DFT results

Within r2SCAN+rVV10, a free-standing (010) film of 6 cation layers cut from antipolar orthorhombic (Pbca) Hf0.5Zr0.5O2 (indexed on a 10.0 × 5.2 × 5.1 Å cell, Hf and Zr in alternate planes, with 2 × (O replaced by 2 F) on each face per 51 Å² cell) (remark: not checked against measurements) is found to have a mean bond length of F bound to 2 cations (at the face with the higher vacuum level) of 2.13 Å, a mean Bader charge of F bound to 2 cations (at the face with the higher vacuum level) of -0.75 e, a mean bond length of O bound to 2 cations (at the face with the higher vacuum level) of 1.96 Å, a mean Bader charge of O bound to 2 cations (at the face with the higher vacuum level) of -1.22 e, a mean bond length of O bound to 3 cations (at the face with the higher vacuum level) of 2.11 Å and a mean Bader charge of O bound to 3 cations (at the face with the higher vacuum level) of -1.33 e.